Calculated properties

[r2SCAN+rVV10] ML HfSe2/Rh(111): Wad (unrelaxed) = 1.35 J m⁻², interlayer distance = 2.27 Å, contact work function = 5.17 eV, E_vac(with sheet) − E_vac(without sheet) = -0.236 eV